Calculated properties

GGA-PBE run on Se3W in #191, under an applied pressure of 8 GPa finished: computed energy band gap = 0.00 eV
HSE06@PBE run on B6N5P in P-62m finished: computed energy band gap = 1.89 eV
r²SCAN run on KScHf2O6 in Amm2 finished: computed energy band gap = 3.90 eV
HSE06@PBE run on CdS5SeZn5 in #156, biaxially strained by -1% in the (11-20) plane finished: computed energy band gap = 2.23 eV